Formula  Case  Method  Remark  Solute segregation energy to the energetically preferred site from a substitutional site in bulk RhAl (negative if bound) [eV]
Ti substituting for Al at the Σ3 (111)[1-10] symmetric tilt grain boundary in RhAl with the CsCl structure  one solute atom per 0.61 nm²  DFT (PBEsol)  not checked against measurements  -0.17